* baddeleyite-type HfO2, Sr–Cu defect pair (Sr_Hf–Cu_i), charge +2, spin 1/2, about C1 symmetry, nucleus: Hf with 7 O at 2.03 to 2.26 Å, 3.12 Å from the atom with the most spin: HSE (remark: the isotropic part lacks core polarization) isotropic hyperfine coupling constant of ¹⁷⁷Hf -6.49 MHz, ¹⁷⁷Hf anisotropic hyperfine parameter b (A∥ = a + 2b) -0.31 MHz